Li3GaF6 in Ia-3, cubic, (111) surface / r²SCAN+rVV10 / VBM depth below vacuum 8.59 eV
YAl3S6 in R3, rhombohedral, Be_Al defect / the study of a defect (r²SCAN, against HSE06's band edges) / E_f(defect) at EF = (EV + EC)/2 for the most favorable chemical potentials 0.36 eV
RbPuCl6 in P-31c, trigonal / r²SCAN+U / maximum on-site magnetic moment 3.29 Bohr magnetons / μ_0M_s 0.00 T / E(lowest non-FM order) − E(FM) -1 meV per magnetic atom
La4Y8Ni8Cu4Si20SeS3 in Fmm2 / DFT-r2SCAN / modulus of elasticity in shear 63 GPa / Young's modulus E 158 GPa
Ag2Te in I4132, cubic / DFT-HSE06 / calculated smallest valence-to-conduction band separation at the same k-point 0.69 eV
HfTi4Ni15 in P4/m / DFT-r2SCAN / modulus of elasticity in shear 104 GPa / Young's modulus E 268 GPa
BaCeTiN3 in P21/c, monoclinic / r²SCANh / calculated energy band gap 1.35 eV
La2MgSi2 in P4/mbm, tetragonal, compare: mixture / DFT (LDA) / volume V calculated within the local density approximation (LDA) 23.92 Å^3/atom / formation energy in the local density approximation -0.669 eV atom⁻¹
Lu2TaS6 in P-31m / r²SCAN+D4 / mass per unit volume 5.85 g cm⁻³ / energy relative to competing phases 141 meV per atom / Fermi-level density of states 0.47 per eV per atom
Ti3C2O in P-3m1 / DFT-r2SCAN / net spin moment 0.00 μB/atom
SmTiGe in P4/nmm, (001) surface / DFT-r2SCAN / surface energy σ 0.66 J/m2
Sc3Hf7C9 in R-3m, rhombohedral / DFT-r2SCAN (remark: the magnetic order is undecided) / net spin moment 0.02 μB/atom